orthorhombic CsCNS (space group No. 62), strained +1.2% in shear between [010] and [001] by PBEsol+D3(BJ) -> τ_shear 0.028 GPa
cubic tellurium (space group No. 221), strained +4.5% in shear between [110] and [001] by GGA-PBEsol -> τ_shear 0.152 GPa
K2Ge2Se5 (space group P21/m), +4.5% shear strain between [001] and [010] by GGA-PBE -> τ_shear 0.101 GPa